DFT results

We ran ωB97M-V/C-PCM//B3LYP-D4 on reaction of aqueous HF and H3O⁺ with the B(NH2)(OH)–NHB(NH2)2 cluster (BN model) breaking the B–N bond (1 M pre-complexed etchant, +3 explicit H2O, associative route) (remark: this method missed its lab check; no saddle was found, so a constrained structure stands in for it) and found that its Gibbs free energy change from the isolated reactants to transition state 3 (boron–nitrogen bond scission) at 25 °C is -31.2 kJ mol⁻¹.